Computed values

sX-LDA gives the (110) surface of PbZrF6 (Cmme) (15.6 Å film) a theoretical min. direct gap of 6.617 eV.

hybrid DFT (HSE06) predicts that the (010) surface of Mg2Cd3STe4 (Cm) (4.5 Å film) has a theoretical min. direct gap of 3.188 eV.

DFT (r2SCAN) predicts that the (110) surface of SrGeF6 (Fm-3m) (8.9 Å film) has a theoretical min. direct gap of 5.556 eV.

DFT (PBEsol) predicts that the (11-20) surface plane of KCdSbCl6 (P312) (film thickness 6.8 Å) has a theoretical min. direct gap of 3.684 eV.